Calculated properties

isolated neutral Rb–Hf atom pair, lowest electronic state found, classical scattering by the repulsive part of the potential, by centre-of-mass energy / scalar-relativistic CCSD(T) (remark: not checked against measurements) / σ$_m$ at 100 eV 5.19 Å² / σ$_m$ at 300 eV 3.23 Å² / σ$_m$ at 1000 eV 1.79 Å² / σ$_m$ at 3000 eV 0.996 Å²
an adlayer of CN on Ni-terminated δ-Ni2Si(100) (axes b < a < c), 1.05 nm² cell / rev-vdW-DF2 / eΦ at an adsorbate coverage of 3.8 per nm² 6.33 eV / Bader net charge per adsorbed species (mean) at 3.8/nm² -0.64 e / eΦ at an adsorbate coverage of 4.8 per nm² 6.52 eV / Bader net charge per adsorbed species (mean) at 4.8/nm² -0.62 e / eΦ at an adsorbate coverage of 5.7 per nm² 6.59 eV / Bader net charge per adsorbed species (mean) at 5.7/nm² -0.66 e
P42/nmc tetragonal ZrO$_2$, Al on 6.25% of cation sites, compensating O vacancies on 1.56% of O sites, clamped to the polar phase's (111) plane at -1% biaxial strain, in its own lowest orientation, one quasi-random Zr30Al2O63 cell / DFT-PBEsol (remark: the same calculation in r2SCAN+rVV10 missed its lab check; functionals disagree widely) / ε$_r$^S (static, mean) 53.6 / zero-frequency out-of-plane permittivity, strain-clamped, with the fourfold axis roughly 55° from the film normal 70.2 / smallest principal static relative permittivity, strain-clamped 20.5 / intermediate principal low-frequency dielectric constant at constant strain, ionic plus electronic 47.4 / highest principal static relative permittivity at constant strain 92.9
Ir_4 on clean MgO(100), unreacted with the surface / rev-vdW-DF2 (remark: the same calculation in r2SCAN+rVV10 missed its lab check; the flat form isn't level) / energy of the heaped or upright form less the flat-lying form -1.13 eV
MoOBr$_4$ on Si-terminated tetragonal MoSi$_2$(112) / RPBE//rev-vdW-DF2 (remark: the same calculation in rev-vdW-DF2 missed its lab check on binding energies; the surface itself rearranges; some starts fell apart, so it may be short-lived) / Gibbs adsorption energy within the harmonic approximation at 200 °C and 10 Pa -0.47 eV / Gibbs adsorption energy within the harmonic approximation at 300 °C and 10 Pa -0.20 eV / Gibbs adsorption energy within the harmonic approximation at 400 °C and 10 Pa 0.08 eV
zinc-blende GaAs in F-43m, Cu on Ga's site next to O on As's site, in its lowest form at each charge / hybrid DFT (HSE06) / P$_{min}$ (q = -1, E$_F$ at VBM), lowest principal value of the elastic dipole tensor P$_{ij}$ (P > 0 for expansion) -11.5 eV / P$_2$ (principal elastic dipole components ordered P$_1$ ≤ P$_2$ ≤ P$_3$, positive = expansive), q = -1, E$_F$ = E$_{VBM}$ -11.5 eV / highest principal component of the elastic dipole tensor, P$_{max}$ (charge state -1, Fermi level at the valence band maximum, positive for expansion of the host) -4.0 eV
Si in Fd$\bar{3}$m, No. 227, ordered substitutional alloy with C occupying 1/16 of the Si sites, neutral Si15C cell of symmetry F-43m, in tension along [111], other stresses relaxed / DFT (r2SCAN) (remark: the structure may change to another form before the highest stress) / volumetric strain at a tensile strain of 20% 15.7 % / volumetric strain at a tensile strain of 22.5% 17.8 % / volumetric strain at a tensile strain of 25% 20.0 %
Cu substituting for Ru at the Σ3 (111)[1-10] symmetric tilt grain boundary in CsCl-type RuAl, 1.62 solute atoms per nm² / DFT (r2SCAN) (remark: not checked against measurements; the solute's site lies off the boundary plane) / segregation energy from the same sort of site in bulk RuAl (negative if bound) at the most stable site 0.17 eV
elementary step Al(C$_2$H$_5$)$_3$* → Al(C$_2$H$_5$)$_2$* + C$_2$H$_5$* on θ-CuAl$_2$(001) with Al termination / optB88-vdW//rev-vdW-DF2 (remark: this method puts whole depositions too far uphill) / reaction energy at infinite separation of the adsorbed species -0.10 eV
gaseous PbCl2, name: lead dichloride / ωB97M-V//ωB97X-D3(BJ) / energy change on structural relaxation of the cation after vertical ionization -0.51 eV / energy change of the anion on relaxation from the neutral geometry -0.22 eV
gaseous MoCl2(CO)3⁺, doublet, cation of: tricarbonyldichloromolybdenum / ωB97X-D3(BJ) / central atom–ligand distance d(Mo–Cl) 2.215 Å / min. Mo-C distance (centre to ligand) 2.098 Å / longest Mo–C distance from the central atom to a ligand 2.151 Å / minimum bond angle θ(C–Mo–C) 93 ° / θ$_{max}$(C–Mo–C) 174 ° / minimum C-Mo-Cl angle 89 °
F-43m phase of SiGe with Ga-for-Ge substitution at 6.25% of the Ge positions (doping level 1.5×10²¹ cm⁻³), ordered alloy, periodic array of neutral dopants, at the undoped r2SCAN lattice, no spin-orbit coupling / LAK on r2SCAN geometries (remark: not checked against measurements) / energy of the L-point electron valley measured from the conduction-band edge, without doping 0.451 eV / doping-induced change in the conduction valley offset E$_L$ − E$_c$ 0.028 eV